First-principles data

Within RPBE, trigonal Al₆As₅P [P31m, no. 157] (remark: doubtful: it includes the strain energy of another functional's geometry) is found to have a mixing energy relative to AlP and AlAs in the P63mc structure of 2.599 meV per atom. Within HSEsol, orthorhombic Al₃AsP₂ [Cmc2₁, no. 36] (remark: doubtful: it includes the strain energy of another functional's geometry) is found to have a mixing energy relative to AlP and AlAs in the P63mc structure of 1.932 meV per atom.